{"formula": "Ru", "sg": "P6₃/mmc, hexagonal", "case": "B interstitial at the 1/3⟨11-20⟩(0001) edge dislocation, 1/3⟨11-20⟩(0001) slip system, line direction ξ = ⟨1-100⟩, 1 defect per 9.3 Å of line length", "xc": "PBEsol", "remark": "the same calculation in r2SCAN missed its lab check in other metals", "binding energy to the dislocation (positive if they attract) [eV]": 2.19}
{"formula": "Mo", "sg": "Im3̄m, cubic", "case": "yttrium replacing molybdenum at the pure edge (1/2)⟨111⟩ dislocation, Burgers vector b = 1/2⟨111⟩, ξ = ⟨112⟩, glide on (110), linear defect density of 1 per 7.7 Å", "xc": "PBEsol", "remark": "the same calculation in r2SCAN missed its lab check in other metals", "binding energy to the dislocation (positive if they attract) [eV]": 1.75}
{"formula": "Si", "sg": "Fd-3m", "case": "Rh on Si's site at the 30° Shockley partial, Burgers vector 1/6⟨112⟩, line along ⟨110⟩, glide plane (111), core structure: glide set, with its core atoms paired along the line, one defect per 15.4 Å of line", "xc": "dielectric-dependent r²SCAN hybrid on r²SCAN geometries", "remark": "the same calculation in r2SCAN missed its lab check", "binding energy to the dislocation (positive if they attract, Fermi level at mid-gap, charge -1 at the core and +1 in the bulk) [eV]": 0.77}
{"formula": "GaAs", "sg": "F4̄3m, cubic", "case": "Si_As at the As core of the vacancy-type Frank partial dislocation, (111) stacking fault bounded by a 1/3⟨111⟩ partial running along ⟨110⟩, minimum-energy core found, linear defect density 1 per 16.0 Å", "xc": "dielectric-dependent r²SCAN hybrid on r²SCAN geometries", "remark": "the same calculation in r2SCAN missed its lab check in Si; includes the potential of a charged line, which depends on the cell", "binding energy to the dislocation (positive if they attract, charge -1) [eV]": 0.58}
{"formula": "SiC", "sg": "P6₃mc, hexagonal", "case": "B on C's site at the Si core of the Frank partial of vacancy type, polytype 4H, Burgers vector b = 1/4[0001], line sense ⟨11-20⟩, fault lying in (0001), best core structure located, defects 12.3 Å apart along the core", "xc": "HSE06 on r²SCAN geometries", "remark": "the same calculation in r2SCAN missed its lab check in Si", "binding energy to the dislocation (positive if they attract, charge -1) [eV]": 1.18, "binding energy to the dislocation (positive if they attract, charge 0) [eV]": 1.53}
{"formula": "W", "sg": "Im3̄m, cubic", "case": "substitutional In on the W site at the 1/2⟨111⟩ screw dislocation, Burgers vector b = 1/2⟨111⟩, ξ = ⟨111⟩, linear defect density of 1 per 8.2 Å", "xc": "RPBE on PBEsol geometries", "remark": "the same calculation in r2SCAN missed its lab check", "binding energy to the dislocation (positive if they attract) [eV]": 0.74}
{"formula": "Ge", "sg": "Fd3̄m, cubic", "case": "Sn dopant on the Ge lattice site at the Shockley partial with 90° between its line and Burgers vector, Burgers vector 1/6⟨112⟩, line along ⟨110⟩, glide plane (111), core structure: glide set, with the double-period reconstruction, one defect per 16.1 Å of line", "xc": "HSE06 on r²SCAN geometries", "remark": "the same calculation in r2SCAN missed its lab check in Si; an electronic state is unsure", "binding energy to the dislocation (positive if they attract, Fermi level 0.04 eV above the valence band) [eV]": 0.36, "binding energy to the dislocation (positive if they attract, Fermi level 0.61 eV above the valence band) [eV]": 0.36}
{"formula": "GaN", "sg": "P6₃mc, hexagonal", "case": "Fe substituting for Ga at a mixed (a+c) threading dislocation, 1/3⟨11-23⟩ dislocation on (11̄00), line parallel to [0001], energetically preferred core among those found, defect–defect distance along the line 10.4 Å", "xc": "HSE06 on r²SCAN geometries", "remark": "the same calculation in r2SCAN missed its lab check in Si; may not be converged with the cell's size", "binding energy to the dislocation (positive if they attract, charge 0) [eV]": 0.58, "binding energy to the dislocation (positive if they attract, charge +1) [eV]": 1.72}
{"formula": "Ir", "sg": "Fm-3m", "case": "Mg on Ir's site at the 1/2⟨110⟩ 60° dislocation, Burgers vector 1/2⟨110⟩, line along ⟨110⟩, glide plane (111), one defect per 8.1 Å of line", "xc": "r²SCAN on PBEsol geometries", "remark": "this method missed its lab check in other metals", "binding energy to the dislocation (positive if they attract) [eV]": 0.70}
{"formula": "Cu", "sg": "Fm3̄m, cubic", "case": "substitutional W (Cu site) at the 1/2⟨110⟩ dislocation of 60° character, Burgers vector b = 1/2⟨110⟩, ξ = ⟨110⟩, glide on (111), linear defect density of 1 per 7.6 Å", "xc": "PBEsol", "remark": "the same calculation in r2SCAN missed its lab check", "binding energy to the dislocation (positive if they attract) [eV]": 0.16}